Relaxed structures from a DFT study of the reaction O-SiH(NMe2)2* + NH3 → O-Si(NH2)(NMe2)2* + H2 (co-reactant's ligand exchange; following O-H* + SiH(NMe2)3 → O-SiH(NMe2)2* + HNMe2; the grafted Si is bonded to one O of the surface) on α-cristobalite SiO2(101) with 4.9 single silanols per nm²

They can include metastable forms, forms that only their symmetry keeps from distorting, and reference structures, such as a clean host or a free molecule. Many lattices were held, and may come from another functional. Learned potentials proposed many of the starting structures, and made any amorphous part.

A slab (4 C, 31 H, 3 N, 64 O and 33 Si atoms), relaxed in r2SCAN+rVV10 with the first 40 atoms held:
135
Lattice="12.8567 0 0 -2.0524 12.6918 0 0 0 25" pbc="T T F"
H 7.08 2.814 6
H 3.353 5.987 6
H -0.375 9.16 6
H 8.755 12.333 6
H 1.73 0.184 6.474
H 10.859 3.357 6.474
H 7.132 6.53 6.474
H 3.405 9.703 6.474
O 5.86 1.102 7.332
O 2.133 4.275 7.332
O 11.262 7.448 7.332
O 7.535 10.621 7.332
Si 6.589 2.542 7.355
Si 2.862 5.715 7.355
Si -0.866 8.888 7.355
Si 8.264 12.061 7.355
Si 2.254 0.294 7.843
O 9.266 0.518 7.774
Si 11.383 3.467 7.843
O 5.539 3.691 7.774
Si 7.656 6.64 7.843
O 1.812 6.864 7.774
Si 3.929 9.813 7.843
O 10.942 10.037 7.774
O 0 2.816 7.898
O 9.129 5.989 7.898
O 5.402 9.162 7.898
O 1.675 12.335 7.898
Si 5.232 0.017 8.345
O 2.383 1.84 8.29
Si 1.505 3.19 8.345
O 11.512 5.013 8.29
Si 10.634 6.363 8.345
O 7.785 8.186 8.29
Si 6.907 9.536 8.345
O 4.058 11.358 8.29
O 7.806 2.577 8.414
O 4.078 5.75 8.414
O 0.351 8.923 8.414
O 9.48 12.096 8.414
Si 10.779 11.24 8.847
Si 9.107 1.72 8.85
O 10.409 2.677 8.866
Si 5.376 4.89 8.855
O 6.679 5.846 8.868
Si 1.65 8.068 8.857
O 2.958 9.017 8.866
O -0.773 12.193 8.867
O 5.283 0.659 9.82
O 1.539 3.826 9.827
O 10.636 7 9.83
O 6.929 10.153 9.837
O 8.93 1.139 10.348
O 5.167 4.302 10.347
O 10.558 10.668 10.339
O 1.442 7.533 10.369
O 0.069 2.163 11.232
O 1.807 11.631 11.194
Si 4.609 0.373 11.251
Si 0.874 3.569 11.27
O 9.192 5.343 11.265
Si 9.984 6.756 11.284
O 5.491 8.507 11.315
Si 6.289 9.918 11.294
O 3.559 1.558 11.57
O -0.131 4.782 11.614
O 8.972 7.963 11.648
O 5.27 11.129 11.626
Si 9.412 1.361 11.877
Si 5.646 4.474 11.886
Si 1.934 7.709 11.905
Si 11.092 10.872 11.852
O -0.295 10.237 12.014
O 10.877 0.734 12.143
O 7.126 3.869 12.096
O 3.401 7.069 12.094
O -1.634 12.437 12.239
O 9.527 2.925 12.253
O 5.745 6.034 12.29
O 5.763 0.415 12.386
Si 12.428 1.112 12.367
O 2.03 3.548 12.403
Si 8.658 4.284 12.378
O 11.163 6.761 12.391
Si 4.945 7.427 12.399
O 2.062 9.259 12.362
O 7.452 9.937 12.419
Si 1.228 10.651 12.36
Si 3.343 2.659 12.739
O 8.361 0.579 12.829
O 4.616 3.656 12.834
Si -0.373 5.905 12.758
Si 8.8 9.104 12.791
O 10.06 10.112 12.832
Si 5.041 12.267 12.756
O 0.89 6.911 12.852
O -0.202 1.783 13.84
O 1.352 11.45 13.761
O 8.795 4.93 13.861
O 5.211 7.973 13.908
H 3.24 0.934 14.144
O 3.016 1.879 14.134
H 5.287 8.918 14.076
H 0.715 1.765 14.155
H 9.69 5.097 14.185
O -0.696 5.183 14.181
O 4.827 11.539 14.169
H -0.406 4.269 14.282
O 8.68 8.481 14.281
H 7.75 11.715 14.302
H 8.024 7.79 14.42
H 2.01 11.163 14.472
H 7.612 1.17 15.189
H 3.23 8.753 15.323
N 7.923 11.635 15.3
H 8.387 10.741 15.432
H 8.61 12.353 15.514
H 1.517 9.125 15.565
Si 4.506 11.232 15.737
C 2.529 9.313 15.945
N 2.824 10.751 15.905
H 5.281 10.013 16.07
C 7.545 1.109 16.274
H 0.878 11.374 16.409
H 7.019 2.003 16.634
H 8.568 1.122 16.673
H 2.155 12.566 16.738
N 4.782 12.605 16.685
C 1.906 11.504 16.764
H 2.585 8.918 16.969
H 1.946 11.159 17.806
C 4.716 12.455 18.127
H 4.239 11.509 18.4
H 6.186 0.575 18.584
H 5.72 12.462 18.575

A slab (4 C, 31 H, 3 N, 64 O and 33 Si atoms), relaxed in r2SCAN+rVV10 with the first 40 atoms held:
135
Lattice="12.8567 0 0 -2.0524 12.6918 0 0 0 25" pbc="T T F"
H 7.08 2.814 6
H 3.353 5.987 6
H -0.375 9.16 6
H 8.755 12.333 6
H 1.73 0.184 6.474
H 10.859 3.357 6.474
H 7.132 6.53 6.474
H 3.405 9.703 6.474
O 5.86 1.102 7.332
O 2.133 4.275 7.332
O 11.262 7.448 7.332
O 7.535 10.621 7.332
Si 6.589 2.542 7.355
Si 2.862 5.715 7.355
Si -0.866 8.888 7.355
Si 8.264 12.061 7.355
Si 2.254 0.294 7.843
O 9.266 0.518 7.774
Si 11.383 3.467 7.843
O 5.539 3.691 7.774
Si 7.656 6.64 7.843
O 1.812 6.864 7.774
Si 3.929 9.813 7.843
O 10.942 10.037 7.774
O 0 2.816 7.898
O 9.129 5.989 7.898
O 5.402 9.162 7.898
O 1.675 12.335 7.898
Si 5.232 0.017 8.345
O 2.383 1.84 8.29
Si 1.505 3.19 8.345
O 11.512 5.013 8.29
Si 10.634 6.363 8.345
O 7.785 8.186 8.29
Si 6.907 9.536 8.345
O 4.058 11.358 8.29
O 7.806 2.577 8.414
O 4.078 5.75 8.414
O 0.351 8.923 8.414
O 9.48 12.096 8.414
Si 10.78 11.24 8.848
Si 9.107 1.72 8.854
O 10.409 2.676 8.866
Si 5.376 4.889 8.854
O 6.679 5.847 8.868
Si 1.648 8.069 8.857
O 2.959 9.013 8.867
O -0.773 12.194 8.867
O 5.284 0.659 9.817
O 1.54 3.839 9.818
O 10.682 6.998 9.823
O 6.891 10.143 9.852
O 5.176 4.294 10.345
O 10.563 10.672 10.342
O 8.932 1.153 10.359
O 1.416 7.546 10.37
O 0.094 2.146 11.211
O 9.187 5.329 11.2
Si 9.994 6.734 11.249
O 1.839 11.614 11.208
Si 4.62 0.369 11.253
Si 0.873 3.567 11.254
O 5.473 8.5 11.343
Si 6.282 9.906 11.332
O 3.558 1.551 11.559
O -0.153 4.763 11.597
O 8.984 7.951 11.567
O 5.288 11.114 11.742
Si 9.416 1.374 11.89
Si 5.647 4.477 11.884
Si 1.9 7.703 11.908
Si 11.098 10.866 11.857
O -0.285 10.243 12.017
O 10.885 0.756 12.15
O 7.132 3.889 12.115
O 3.364 7.045 12.072
O 9.535 2.942 12.267
O 5.742 6.04 12.274
O -1.645 12.427 12.262
O 5.78 0.443 12.375
Si 12.44 1.118 12.364
O 2.037 3.571 12.378
Si 8.669 4.303 12.351
O 11.134 6.729 12.394
Si 4.901 7.408 12.4
O 2.047 9.242 12.399
O 7.48 9.899 12.427
Si 1.238 10.655 12.386
Si 3.337 2.665 12.716
Si 8.825 9.048 12.747
O 4.617 3.653 12.827
Si -0.396 5.875 12.751
O 10.065 10.083 12.825
Si 5.042 12.303 12.822
O 8.375 0.606 12.858
O 0.86 6.889 12.85
O -0.173 1.82 13.82
O 8.859 5.025 13.804
O 1.344 11.47 13.768
O 5.132 7.935 13.919
H 3.201 0.944 14.11
H 0.749 1.802 14.124
O 2.977 1.89 14.104
H 9.767 5.04 14.14
H -0.446 4.207 14.24
O -0.735 5.125 14.158
H 8.547 7.355 14.176
O 8.692 8.31 14.186
O 4.785 11.727 14.287
H 4.479 8.495 14.358
H 2.026 11.299 14.532
H 6.557 9.377 14.78
H 7.261 10.828 14.996
N 6.592 10.181 15.406
Si 4.544 11.001 15.737
H 4.987 0.708 15.765
H 4.32 9.525 15.775
H 8.757 0.185 15.906
N 2.767 11.306 15.947
H 3.35 0.116 16.119
H 7.009 9.844 16.27
H 0.889 10.421 16.29
C 2.363 12.66 16.329
H 2.259 9.304 16.372
C 1.929 10.315 16.621
C 6.459 12.638 16.943
N 5.202 11.929 17.026
H 4.568 0.163 17.399
H 7.303 12.079 17.385
H 8.439 0.899 17.484
H 1.939 10.422 17.716
H 3.805 11.207 18.417
C 4.743 11.764 18.388
H 6.627 0.045 18.873
H 5.473 11.215 19.004

A slab (4 C, 31 H, 3 N, 64 O and 33 Si atoms), relaxed in r2SCAN+rVV10 with the first 40 atoms held:
135
Lattice="12.8567 0 0 -2.0524 12.6918 0 0 0 25" pbc="T T F"
H 7.08 2.814 6
H 3.353 5.987 6
H -0.375 9.16 6
H 8.755 12.333 6
H 1.73 0.184 6.474
H 10.859 3.357 6.474
H 7.132 6.53 6.474
H 3.405 9.703 6.474
O 5.86 1.102 7.332
O 2.133 4.275 7.332
O 11.262 7.448 7.332
O 7.535 10.621 7.332
Si 6.589 2.542 7.355
Si 2.862 5.715 7.355
Si -0.866 8.888 7.355
Si 8.264 12.061 7.355
Si 2.254 0.294 7.843
O 9.266 0.518 7.774
Si 11.383 3.467 7.843
O 5.539 3.691 7.774
Si 7.656 6.64 7.843
O 1.812 6.864 7.774
Si 3.929 9.813 7.843
O 10.942 10.037 7.774
O 0 2.816 7.898
O 9.129 5.989 7.898
O 5.402 9.162 7.898
O 1.675 12.335 7.898
Si 5.232 0.017 8.345
O 2.383 1.84 8.29
Si 1.505 3.19 8.345
O 11.512 5.013 8.29
Si 10.634 6.363 8.345
O 7.785 8.186 8.29
Si 6.907 9.536 8.345
O 4.058 11.358 8.29
O 7.806 2.577 8.414
O 4.078 5.75 8.414
O 0.351 8.923 8.414
O 9.48 12.096 8.414
Si 9.11 1.724 8.84
Si 5.375 4.885 8.847
O 10.408 2.682 8.863
O 6.675 5.847 8.865
Si 1.654 8.061 8.858
O 2.951 9.025 8.867
Si 10.777 11.24 8.854
O -0.771 12.189 8.867
O 5.277 0.654 9.828
O 1.551 3.853 9.812
O 10.641 7.028 9.818
O 6.87 10.162 9.841
O 8.956 1.137 10.333
O 5.176 4.217 10.304
O 1.507 7.453 10.352
O 10.543 10.705 10.361
O 0.078 2.203 11.206
Si 0.866 3.618 11.245
O 1.761 11.704 11.246
Si 4.596 0.429 11.268
O 9.097 5.48 11.252
Si 9.966 6.844 11.271
Si 6.262 10.019 11.33
O 5.418 8.642 11.439
O 3.563 1.636 11.568
O -0.162 4.818 11.561
O 9.009 8.095 11.621
O 5.315 11.285 11.69
Si 9.439 1.48 11.837
Si 5.66 4.493 11.824
Si 1.935 7.684 11.901
Si 11.051 10.94 11.882
O 5.763 6.08 12.036
O 9.595 3.062 12.094
O 7.131 3.887 12.097
O -0.345 10.303 12.064
O 10.875 0.826 12.168
O 1.961 9.261 12.232
Si 8.656 4.358 12.337
O 3.413 7.144 12.257
O -1.653 12.505 12.256
O 5.728 0.478 12.426
Si 12.429 1.19 12.37
O 2.018 3.626 12.385
O 11.141 6.793 12.383
Si 4.999 7.437 12.448
O 7.46 10.049 12.411
Si 1.19 10.667 12.359
Si 3.341 2.754 12.722
Si -0.406 5.914 12.731
O 8.333 0.836 12.815
O 4.611 3.753 12.817
O 0.874 6.899 12.84
Si 8.777 9.191 12.797
Si 5.081 12.453 12.789
O 10.033 10.201 12.892
H 3.533 9.522 13.499
H 4.144 9.881 13.71
O -0.175 1.9 13.822
O 8.821 4.927 13.847
O 1.368 11.354 13.82
O 5.513 7.686 13.961
H 0.746 1.885 14.125
O 3.005 2.002 14.133
H 9.72 5.123 14.143
O -0.744 5.155 14.131
H 3.304 1.085 14.205
H -0.482 4.227 14.199
H 7.833 7.884 14.304
O 8.57 8.51 14.254
O 4.996 11.891 14.286
H 2.12 11.14 14.416
H 5.353 8.496 14.496
H 8.191 1.117 15.409
H 6.59 9.912 15.565
H 3.237 8.855 15.846
N 5.606 9.819 15.808
Si 4.744 11.33 15.783
H 1.585 9.468 15.999
N 3.085 10.947 16.097
C 2.614 9.588 16.359
H 1.201 11.852 16.362
H 4.639 0.261 16.523
C 8.11 1.018 16.491
H 5.552 9.273 16.66
C 2.226 11.945 16.738
N 5.244 12.559 16.842
H 9.125 0.935 16.905
H 7.665 1.941 16.885
H 2.614 9.36 17.436
H 2.196 11.819 17.829
C 5.106 12.374 18.272
H 4.516 11.478 18.493
H 6.649 0.538 18.737
H 6.083 12.26 18.764

A slab (4 C, 31 H, 3 N, 64 O and 33 Si atoms), relaxed in r2SCAN+rVV10 with the first 40 atoms held:
135
Lattice="12.8567 0 0 -2.0524 12.6918 0 0 0 25" pbc="T T F"
H 7.08 2.814 6
H 3.353 5.987 6
H -0.375 9.16 6
H 8.755 12.333 6
H 1.73 0.184 6.474
H 10.859 3.357 6.474
H 7.132 6.53 6.474
H 3.405 9.703 6.474
O 5.86 1.102 7.332
O 2.133 4.275 7.332
O 11.262 7.448 7.332
O 7.535 10.621 7.332
Si 6.589 2.542 7.355
Si 2.862 5.715 7.355
Si -0.866 8.888 7.355
Si 8.264 12.061 7.355
Si 2.254 0.295 7.843
O 9.267 0.518 7.774
Si 11.383 3.467 7.843
O 5.539 3.691 7.774
Si 7.656 6.64 7.843
O 1.812 6.864 7.774
Si 3.929 9.813 7.843
O 10.941 10.037 7.774
O 0 2.816 7.898
O 9.129 5.989 7.898
O 5.402 9.162 7.898
O 1.675 12.335 7.898
Si 5.232 0.017 8.345
O 2.383 1.84 8.29
Si 1.505 3.19 8.345
O 11.512 5.013 8.29
Si 10.634 6.363 8.345
O 7.785 8.186 8.29
Si 6.907 9.536 8.345
O 4.058 11.358 8.29
O 7.806 2.577 8.414
O 4.078 5.75 8.414
O 0.351 8.923 8.414
O 9.481 12.096 8.414
Si 9.1 1.721 8.839
O 10.409 2.668 8.868
Si 5.379 4.89 8.854
O 6.68 5.849 8.865
Si 1.651 8.068 8.863
O 2.959 9.017 8.865
Si 10.777 11.239 8.854
O -0.773 12.19 8.867
O 5.272 0.645 9.83
O 1.551 3.814 9.831
O 10.672 7.008 9.823
O 6.94 10.158 9.831
O 8.835 1.14 10.319
O 5.207 4.293 10.346
O 1.459 7.546 10.386
O 10.548 10.684 10.356
O 9.227 5.334 11.227
O 1.794 11.652 11.249
Si 4.618 0.383 11.278
O 0.129 2.162 11.292
Si 0.922 3.57 11.293
Si 10.014 6.749 11.266
O 5.489 8.519 11.293
Si 6.28 9.929 11.28
O 3.596 1.59 11.604
O -0.094 4.787 11.608
O 8.997 7.955 11.616
O 5.282 11.158 11.584
Si 9.411 1.341 11.809
O 10.866 0.662 11.909
Si 5.693 4.509 11.878
Si 1.931 7.732 11.93
Si 11.061 10.882 11.88
O -0.324 10.252 12.039
O 7.174 3.909 12.128
O 3.404 7.108 12.143
O 9.568 2.9 12.201
O 5.788 6.079 12.229
O -1.687 12.433 12.317
O 5.789 0.404 12.403
Si 12.361 1.115 12.355
O 2.086 3.578 12.414
Si 8.726 4.273 12.353
O 11.171 6.752 12.396
Si 4.956 7.452 12.399
O 2.026 9.281 12.391
O 7.452 9.955 12.398
Si 1.194 10.674 12.406
Si 5.082 12.265 12.742
O 8.399 0.59 12.83
Si 3.406 2.703 12.773
O 4.665 3.719 12.842
Si -0.36 5.894 12.758
Si 8.764 9.082 12.754
O 0.89 6.914 12.868
O 10.028 10.09 12.858
O 12.366 1.814 13.816
O 8.974 4.921 13.831
O 1.241 11.464 13.814
O 5.15 8.05 13.896
H 9.898 4.918 14.126
H 2.982 1.04 14.174
O 3.253 1.969 14.209
O -0.722 5.143 14.161
H 6.057 8.224 14.182
O 8.428 8.379 14.186
O 4.952 11.508 14.154
H -0.379 4.246 14.274
H 8.761 7.485 14.328
H 11.831 1.257 14.452
H 1.99 11.406 14.485
H 9.83 0.037 14.64
H 9.088 11.764 14.701
H 5.524 1.44 14.89
H 7.038 2.354 15.018
H 3.438 9.298 15.101
N 8.7 12.634 15.059
C 6.3 1.766 15.584
H 1.77 9.467 15.676
Si 4.615 11.729 15.737
C 2.812 9.737 15.882
N 2.952 11.205 15.89
H 8.565 12.507 16.057
N 6.922 0.631 16.25
H 5.823 2.436 16.312
H 5.517 10.856 16.523
H 8.721 1.617 16.755
H 3.097 9.297 16.848
H 1.077 11.556 16.762
H 4.276 0.209 16.909
C 2.127 11.814 16.936
C 7.926 1.015 17.221
H 8.382 0.131 17.674
H 2.4 11.462 17.942
H 7.488 1.619 18.027

A slab (4 C, 31 H, 3 N, 64 O and 33 Si atoms), relaxed in r2SCAN+rVV10 with the first 40 atoms held:
135
Lattice="12.8567 0 0 -2.0524 12.6918 0 0 0 25" pbc="T T F"
H 7.08 2.814 6
H 3.353 5.987 6
H -0.375 9.16 6
H 8.755 12.333 6
H 1.73 0.184 6.474
H 10.859 3.357 6.474
H 7.132 6.53 6.474
H 3.405 9.703 6.474
O 5.86 1.102 7.332
O 2.133 4.275 7.332
O 11.262 7.448 7.332
O 7.535 10.621 7.332
Si 6.589 2.542 7.355
Si 2.862 5.715 7.355
Si -0.866 8.888 7.355
Si 8.264 12.061 7.355
Si 2.254 0.295 7.843
O 9.267 0.518 7.774
Si 11.383 3.467 7.843
O 5.539 3.691 7.774
Si 7.656 6.64 7.843
O 1.812 6.864 7.774
Si 3.929 9.813 7.843
O 10.941 10.037 7.774
O 0 2.816 7.898
O 9.129 5.989 7.898
O 5.402 9.162 7.898
O 1.675 12.335 7.898
Si 5.232 0.017 8.345
O 2.383 1.84 8.29
Si 1.505 3.19 8.345
O 11.512 5.013 8.29
Si 10.634 6.363 8.345
O 7.785 8.186 8.29
Si 6.907 9.536 8.345
O 4.058 11.358 8.29
O 7.806 2.577 8.414
O 4.078 5.75 8.414
O 0.351 8.923 8.414
O 9.481 12.096 8.414
Si 9.108 1.723 8.849
Si 10.779 11.239 8.847
O 10.41 2.677 8.865
Si 5.377 4.891 8.859
O 6.682 5.845 8.865
Si 1.644 8.067 8.856
O 2.957 9.012 8.867
O -0.772 12.191 8.867
O 5.283 0.648 9.825
O 1.55 3.832 9.823
O 10.687 7.005 9.819
O 6.919 10.115 9.859
O 10.549 10.676 10.341
O 8.935 1.16 10.355
O 5.184 4.315 10.36
O 1.369 7.539 10.357
O 0.113 2.13 11.207
O 9.2 5.335 11.197
Si 10.009 6.74 11.25
O 1.841 11.591 11.209
Si 4.623 0.343 11.26
Si 0.892 3.55 11.26
Si 6.303 9.87 11.336
O 5.51 8.466 11.368
O 3.561 1.516 11.589
O -0.141 4.739 11.611
O 9.003 7.954 11.583
O 5.315 11.11 11.671
Si 9.428 1.384 11.881
Si 5.649 4.491 11.905
O 3.373 7.007 11.932
Si 1.912 7.67 11.879
Si 11.092 10.863 11.853
O -0.295 10.224 11.988
O 10.894 0.759 12.135
O 7.143 3.907 12.123
O 9.543 2.949 12.27
O 5.726 6.036 12.35
O -1.634 12.421 12.267
O 5.781 0.39 12.39
Si 12.448 1.111 12.36
O 2.05 3.539 12.391
Si 8.681 4.314 12.35
O 11.159 6.726 12.387
Si 4.862 7.411 12.434
O 2.039 9.211 12.376
Si 1.228 10.611 12.359
O 7.485 9.893 12.45
Si 3.356 2.642 12.736
O 8.377 0.613 12.836
O 4.635 3.625 12.832
Si -0.379 5.864 12.752
O 0.89 6.86 12.848
Si 8.832 9.053 12.761
O 10.071 10.088 12.836
Si 5.082 12.273 12.761
O -0.177 1.818 13.818
O 8.899 5.044 13.801
O 1.287 11.426 13.761
O 4.765 8.014 13.901
H 3.189 0.918 14.122
H 0.74 1.798 14.133
O 3.017 1.874 14.14
H 9.811 5.021 14.13
H 8.695 7.316 14.139
O -0.735 5.129 14.165
O 8.73 8.282 14.193
O 4.894 11.605 14.218
H -0.439 4.214 14.258
H 1.966 11.261 14.473
H 5.449 8.122 14.653
H 3.523 9.244 15.277
H 7.13 11.792 15.384
H 7.292 8.579 15.615
Si 4.329 11.952 15.7
H 6.033 0.7 15.796
H 1.837 9.276 15.803
N 6.333 8.478 15.938
C 2.843 9.649 16.029
N 2.842 11.116 15.987
H 6.006 9.382 16.285
H 0.833 11.405 16.537
C 6.965 11.788 16.463
H 6.316 7.809 16.698
H 3.946 0.102 16.842
N 5.579 11.44 16.762
H 9.296 0.083 16.862
H 7.642 11.047 16.907
C 1.834 11.703 16.869
H 3.13 9.268 17.02
H 1.955 11.372 17.91
C 5.317 11.365 18.19
H 4.27 11.112 18.372
H 5.935 10.583 18.65
H 5.537 12.309 18.709

A slab (4 C, 31 H, 3 N, 64 O and 33 Si atoms), relaxed in r2SCAN+rVV10 with the first 40 atoms held:
135
Lattice="12.8567 0 0 -2.0524 12.6918 0 0 0 25" pbc="T T F"
H 7.08 2.814 6
H 3.353 5.987 6
H -0.375 9.16 6
H 8.755 12.333 6
H 1.73 0.184 6.474
H 10.859 3.357 6.474
H 7.132 6.53 6.474
H 3.405 9.703 6.474
O 5.86 1.102 7.332
O 2.133 4.275 7.332
O 11.262 7.448 7.332
O 7.535 10.621 7.332
Si 6.589 2.542 7.355
Si 2.862 5.715 7.355
Si -0.866 8.888 7.355
Si 8.264 12.061 7.355
Si 2.254 0.295 7.843
O 9.267 0.518 7.774
Si 11.383 3.467 7.843
O 5.539 3.691 7.774
Si 7.656 6.64 7.843
O 1.812 6.864 7.774
Si 3.929 9.813 7.843
O 10.941 10.037 7.774
O 0 2.816 7.898
O 9.129 5.989 7.898
O 5.402 9.162 7.898
O 1.675 12.335 7.898
Si 5.232 0.017 8.345
O 2.383 1.84 8.29
Si 1.505 3.19 8.345
O 11.512 5.013 8.29
Si 10.634 6.363 8.345
O 7.785 8.186 8.29
Si 6.907 9.536 8.345
O 4.058 11.358 8.29
O 7.806 2.577 8.414
O 4.078 5.75 8.414
O 0.351 8.923 8.414
O 9.481 12.096 8.414
Si 9.107 1.72 8.847
Si 10.777 11.24 8.846
O 10.407 2.678 8.864
Si 5.374 4.887 8.855
O 6.679 5.842 8.868
Si 1.654 8.07 8.863
O 2.96 9.02 8.864
O -0.773 12.191 8.866
O 5.306 0.657 9.822
O 1.539 3.841 9.818
O 10.617 6.986 9.841
O 6.916 10.171 9.822
O 8.94 1.129 10.341
O 5.149 4.279 10.337
O 10.545 10.667 10.336
O 1.479 7.56 10.39
Si 4.623 0.362 11.246
O 0.062 2.189 11.219
O 1.813 11.627 11.169
Si 0.873 3.592 11.258
O 9.188 5.365 11.339
Si 9.994 6.769 11.316
O 5.574 8.481 11.328
Si 6.302 9.928 11.289
O 3.571 1.551 11.55
O -0.118 4.812 11.608
O 5.253 11.116 11.616
O 8.997 7.98 11.703
Si 11.088 10.887 11.842
Si 9.423 1.362 11.867
Si 5.645 4.447 11.87
Si 1.957 7.752 11.933
O -0.301 10.246 11.99
O 10.887 0.737 12.143
O 7.121 3.821 12.055
O 9.537 2.926 12.234
O 3.434 7.145 12.155
O -1.619 12.458 12.206
Si 12.436 1.128 12.35
O 5.756 6.007 12.254
O 5.757 0.375 12.408
O 2.04 3.56 12.378
Si 8.637 4.263 12.396
O 11.189 6.778 12.405
Si 4.999 7.423 12.422
O 2.046 9.302 12.403
O 7.502 10.04 12.359
Si 1.208 10.687 12.354
Si 3.336 2.65 12.715
Si 5.065 12.253 12.747
O 8.366 0.588 12.816
O 4.618 3.634 12.835
Si -0.345 5.923 12.768
Si 8.789 9.15 12.802
O 0.916 6.931 12.862
O 10.071 10.148 12.854
O 1.259 11.552 13.725
O -0.184 1.785 13.828
O 8.684 4.819 13.915
O 5.228 8.001 13.922
H 3.085 0.874 14.021
H 0.741 1.797 14.121
O 2.975 1.841 14.091
O -0.638 5.192 14.19
H 9.505 5.204 14.241
H 6.149 8.062 14.215
O 4.949 11.533 14.187
H -0.422 4.255 14.259
O 8.482 8.524 14.261
H 1.971 11.442 14.446
H 5.318 1.446 14.84
H 7.384 11.364 14.834
H 6.833 2.362 14.884
H 8.373 9.284 14.898
H 3.448 9.349 15.041
H 8.986 11.539 15.074
N 8.167 11.027 15.391
C 6.103 1.818 15.5
H 1.752 9.447 15.547
Si 4.506 11.804 15.74
C 2.773 9.756 15.796
N 2.853 11.232 15.817
N 6.725 0.723 16.231
H 5.641 2.536 16.191
H 7.991 11.305 16.35
H 8.581 1.683 16.581
H 5.377 10.979 16.605
H 0.937 11.513 16.625
H 4.092 0.197 16.835
H 3.036 9.326 16.772
C 1.972 11.8 16.842
C 7.778 1.166 17.127
H 8.212 0.317 17.661
H 7.38 1.864 17.874
H 2.221 11.44 17.85

A slab (4 C, 31 H, 3 N, 64 O and 33 Si atoms), relaxed in r2SCAN+rVV10 with the first 40 atoms held:
135
Lattice="12.8567 0 0 -2.0524 12.6918 0 0 0 25" pbc="T T F"
H 7.08 2.814 6
H 3.353 5.987 6
H -0.375 9.16 6
H 8.755 12.333 6
H 1.73 0.184 6.474
H 10.859 3.357 6.474
H 7.132 6.53 6.474
H 3.405 9.703 6.474
O 5.86 1.102 7.332
O 2.133 4.275 7.332
O 11.262 7.448 7.332
O 7.535 10.621 7.332
Si 6.589 2.542 7.355
Si 2.862 5.715 7.355
Si -0.866 8.888 7.355
Si 8.264 12.061 7.355
Si 2.254 0.294 7.843
O 9.266 0.518 7.774
Si 11.383 3.467 7.843
O 5.539 3.691 7.774
Si 7.656 6.64 7.843
O 1.812 6.864 7.774
Si 3.929 9.813 7.843
O 10.942 10.037 7.774
O 0 2.816 7.898
O 9.129 5.989 7.898
O 5.402 9.162 7.898
O 1.675 12.335 7.898
Si 5.232 0.017 8.345
O 2.383 1.84 8.29
Si 1.505 3.19 8.345
O 11.512 5.013 8.29
Si 10.634 6.363 8.345
O 7.785 8.186 8.29
Si 6.907 9.536 8.345
O 4.058 11.358 8.29
O 7.806 2.577 8.414
O 4.078 5.75 8.414
O 0.351 8.923 8.414
O 9.48 12.096 8.414
Si 9.107 1.722 8.848
O 10.411 2.675 8.866
Si 5.373 4.888 8.853
O 6.679 5.842 8.868
Si 1.655 8.072 8.854
O 2.959 9.022 8.864
Si 10.776 11.237 8.852
O -0.775 12.19 8.868
O 5.298 0.663 9.818
O 1.514 3.819 9.834
O 10.69 6.973 9.837
O 6.918 10.159 9.837
O 8.92 1.15 10.345
O 5.124 4.291 10.334
O 10.537 10.653 10.339
O 1.485 7.552 10.376
Si 4.607 0.369 11.238
O 9.158 5.345 11.228
O 1.772 11.648 11.152
O 0.085 2.169 11.295
Si 0.877 3.583 11.295
Si 10.002 6.723 11.272
O 5.546 8.475 11.313
Si 6.306 9.906 11.308
O 3.57 1.566 11.556
O 9.015 7.962 11.579
O -0.11 4.806 11.66
O 5.286 11.106 11.673
Si 9.404 1.384 11.871
Si 5.65 4.451 11.857
Si 1.966 7.771 11.909
Si 11.067 10.841 11.856
O 7.125 3.821 11.997
O -0.31 10.22 11.994
O 10.86 0.736 12.123
O 3.423 7.128 12.16
O -1.668 12.407 12.237
O 9.531 2.942 12.267
O 5.762 6.009 12.257
Si 1.197 10.69 12.338
O 5.747 0.364 12.388
Si 12.407 1.089 12.385
O 2.061 3.575 12.402
Si 8.635 4.294 12.355
O 11.137 6.701 12.429
Si 4.989 7.418 12.416
O 2.071 9.324 12.36
O 7.49 9.941 12.409
Si 3.354 2.659 12.73
O 8.34 0.628 12.824
O 4.64 3.64 12.841
Si -0.338 5.949 12.788
O 0.9 6.99 12.841
Si 8.795 9.05 12.756
Si 5.062 12.27 12.768
O 10.067 10.049 12.855
O 1.258 11.54 13.714
O 8.769 4.984 13.806
O -0.274 1.697 13.889
O 5.203 8.006 13.914
H 3.131 0.894 14.054
O 3.025 1.861 14.116
H 0.639 1.819 14.183
H 8.742 7.349 14.209
H 6.119 8.148 14.195
O 8.47 8.277 14.152
O 4.897 11.621 14.232
O -0.499 5.303 14.275
H 5.973 1.609 14.426
H 9.251 4.397 14.488
H 1.948 11.39 14.453
H 0.318 5.264 14.78
H 10.955 3.106 14.858
H 3.483 9.296 15.03
N 10.112 3.31 15.394
C 6.146 1.895 15.463
H 6.926 2.67 15.47
H 1.773 9.32 15.5
H 9.646 2.423 15.557
H 5.217 2.349 15.837
C 2.776 9.666 15.776
N 2.798 11.138 15.819
Si 4.418 11.823 15.769
N 6.549 0.752 16.267
H 10.414 3.667 16.294
H 0.861 11.335 16.608
H 5.285 11.037 16.673
H 3.956 0.06 16.832
H 3.036 9.229 16.75
C 1.882 11.66 16.836
C 6.783 1.095 17.657
H 7.552 1.877 17.737
H 2.132 11.306 17.847
H 5.874 1.479 18.144
H 7.128 0.223 18.218
